First-principles data

Mg2NiPd (P4/mmm) by DFT-r2SCAN → absorption cross section per unit volume of a small sphere in water from 400 to 700 nm 20 μm²/μm³, absorption cross section per unit volume of a small sphere in water from 700 to 1350 nm 5.1 μm²/μm³
IrSi2 (Fm-3m) by DFT-r2SCAN → absorption cross section per unit volume of a small sphere in water from 400 to 700 nm 36 μm²/μm³, absorption cross section per unit volume of a small sphere in water from 700 to 1350 nm 3.5 μm²/μm³